Computed values

gaseous Mo(allyl)3, name: tris(allyl)molybdenum by G0W0@ωB97X-D3(BJ)//ωB97X-D3(BJ) (remark: not checked against measurements) → binding energy of occupied level 19 (counted from the highest, with levels of like energy grouped) 16.2 eV, binding energy of occupied level 20 (counted from the highest, with levels of like energy grouped) 17.9 eV, binding energy of occupied level 21 (counted from the highest, with levels of like energy grouped) 18.6 eV, binding energy of occupied level 22 (counted from the highest, with levels of like energy grouped) 21.2 eV, binding energy of occupied level 23 (counted from the highest, with levels of like energy grouped) 21.6 eV, binding energy of occupied level 24 (counted from the highest, with levels of like energy grouped) 24.5 eV
gaseous Cr(acac), name: (acetylacetonato)chromium by G0W0@ωB97X-D3(BJ)//ωB97X-D3(BJ) (remark: not checked against measurements) → binding energy of occupied level 19 (counted from the highest, with levels of like energy grouped) 19.1 eV, binding energy of occupied level 20 (counted from the highest, with levels of like energy grouped) 22.3 eV, binding energy of occupied level 21 (counted from the highest, with levels of like energy grouped) 23.7 eV, binding energy of occupied level 22 (counted from the highest, with levels of like energy grouped) 24.4 eV, binding energy of occupied level 23 (counted from the highest, with levels of like energy grouped) 31.1 eV
gaseous CoF(OH), name: fluoro(hydroxo)cobalt by G0W0@ωB97X-D3(BJ)//ωB97X-D3(BJ) (remark: not checked against measurements) → binding energy of occupied level 19 (counted from the highest, with levels of like energy grouped) 35.1 eV
gaseous SiH3(iPr-amd), name: (N,N'-diisopropylacetamidinato)silane by G0W0@ωB97X-D3(BJ)//ωB97X-D3(BJ) → binding energy of occupied level 19 (counted from the highest, with levels of like energy grouped) 18.3 eV, binding energy of occupied level 20 (counted from the highest, with levels of like energy grouped) 19.2 eV
gaseous HfCl3(StBu), name: (tert-butanethiolato)trichlorohafnium by G0W0@ωB97X-D3(BJ)//ωB97X-D3(BJ) (remark: not checked against measurements) → binding energy of occupied level 19 (counted from the highest, with levels of like energy grouped) 26.4 eV
gaseous Ge(OEt)3, name: triethoxogermanium by G0W0@ωB97X-D3(BJ)//ωB97X-D3(BJ) (remark: not checked against measurements) → binding energy of occupied level 19 (counted from the highest, with levels of like energy grouped) 23.9 eV, binding energy of occupied level 20 (counted from the highest, with levels of like energy grouped) 30.3 eV, binding energy of occupied level 21 (counted from the highest, with levels of like energy grouped) 30.9 eV
gaseous MoCl3(NCMe), name: (acetonitrile)trichloromolybdenum by G0W0@ωB97X-D3(BJ)//ωB97X-D3(BJ) (remark: not checked against measurements) → binding energy of occupied level 19 (counted from the highest, with levels of like energy grouped) 30.6 eV